Q: What does r2SCAN ΔSCF give for a substitutional O impurity at the N site adjacent to a substitutional O impurity at the N site in h-boron nitride in P6_3/mmc (at the measured lattice, charge 0, atom: B with 1 O at 1.36 Å, 1 N at 1.51 Å and 1 B at 1.70 Å, 1.4 Å from the defect) (remark: such values missed their lab check, which had only other elements)?
A: The B 1s core-level binding energy shift from the defect-free crystal is 0.18 eV, the initial-state component of the boron 1s XPS chemical shift, referenced to the defect-free host is 0.33 eV and the final-state contribution to the B 1s core-level shift relative to the perfect crystal is -0.15 eV.

Q: What does r2SCAN ΔSCF on r2SCAN+rVV10 geometries give for a B atom (bonded to 4 H and B; 1.5 Å above the adsorbate-free surface's top heavy atom) of intact adsorbed B2H6 on bare monoclinic HfO2(001) (coverage 0.95 per nm²) (remark: not checked against measurements; the surface is metastable, as it has a lower form; at best metastable, as a reacted form is lower; a bond of the surface opens)?
A: The chemical shift ΔE_b of the boron 1s binding energy relative to boron bonded to 4 hydrogen atoms and to boron in B2H6 vapour is -0.01 eV, the initial-state B 1s binding energy shift with respect to B bound to 4 H and another B in gaseous B2H6 is 1.75 eV and the final-state contribution to the B 1s core-level shift relative to B bonded to 4 H and B in gas-phase B2H6 is -1.76 eV.

Task: estimate the r2SCAN ΔSCF result for a Li interstitial adjacent to a substitutional B atom in diamond-cubic germanium in Fd-3m (at the measured lattice, charge 0, atom: B with 4 Ge at 2.15 to 2.19 Å and 1 Li at 2.29 Å, part of the defect) (remark: such values missed their lab check, which had only other elements; one k-point can split like atoms by about 0.3 eV).
Answer: B 1s core-level shift with respect to B_Ge in the -1 charge state 0.42 eV, B 1s initial-state CLS vs. B_Ge (q = -1) 0.44 eV and B 1s XPS shift due to final-state effects (referenced to boron substituting for germanium in the -1 charge state) -0.02 eV